Computed values

compound, symmetry, case, functional, result
BaCuIr, "C2/m, No. 12", -, rVV10, "near-Fermi-level density of states (DOS, window half-width ≈ 0.2 eV) 0.401 states/eV per atom"
WIr3, Pm-3m, "(111) surface, 4.5 Å film", PBEsol, "near-Fermi-level density of states (DOS, window half-width ≈ 0.2 eV) 1.136 states/eV per atom"
Cr₅V₄(110) slab, "I4/mmm, No. 139", 12.2 Å thick film, HSE06, "near-Fermi-level density of states (DOS, window half-width ≈ 0.2 eV) 0.648 states/eV per atom"
PrRu2P2, I4/mmm, -, OFR2, "near-Fermi-level density of states (DOS, window half-width ≈ 0.2 eV) 0.694 states/eV per atom; degree of spin polarisation around EF 39.19 %; highest spin magnetic moment among all atomic sites 1.906 μB"
Ru₃Ti₅, -, "(110) film, thickness ≈ 9 Å", r2SCAN, "near-Fermi-level density of states (DOS, window half-width ≈ 0.2 eV) 0.654 states/eV per atom"
Ni₃Si₄(112̄0) slab, "R3̄m, No. 166", 7.2 Å thick film, PBEsol, "near-Fermi-level density of states (DOS, window half-width ≈ 0.2 eV) 0.432 states/eV per atom"
AlGe₂LaTi, "I4̄m2, No. 119", -, LDA, "near-Fermi-level density of states (DOS, window half-width ≈ 0.2 eV) 0.752 states/eV per atom"
Ag₂Cu₇(101) slab, "I4/mmm, No. 139", 10.9 Å thick film, PBEsol, "near-Fermi-level density of states (DOS, window half-width ≈ 0.2 eV) 0.296 states/eV per atom"